First-principles data

When an ordered monolayer of the thiol C6H5F9S (R-SH → RS* + ½ H2, R = 1H,1H,2H,2H-perfluorohexyl) on bare Cu(111) surface (coverage 3.04 molecules nm⁻², 1 per surface cell) is calculated with r2SCAN+rVV10 on rev-vdW-DF2 geometries (remark: this kind of calculation missed its lab check; without the metal adatoms that real thiolates bind; such changes were mostly too negative), the work function shift relative to the uncoated surface is -0.02 eV.
We ran optB88-vdW on rev-vdW-DF2 geometries on an ordered monolayer of the phosphonic acid C10H6F17O3P (R-PO(OH)2 → RPO3H* + H*, R = 1H,1H,2H,2H-perfluorodecyl, H* on a surface anion) on clean (-111) surface of monoclinic HfO2 (coverage 2.29 molecules nm⁻², 1 per surface cell) (remark: this kind of calculation missed its lab check; such changes were mostly too negative; protons moved, so the layer isn't quite the equation's product) and found that its work function shift relative to the uncoated surface, from the vacuum potential step in the absence of band bending is -0.01 eV.